Compound; Space group; Functional; Remark; Magnetic moment [μB per atom]
CaY3; Pm-3m; r²SCAN+rVV10; the magnetic order is undecided; 0.0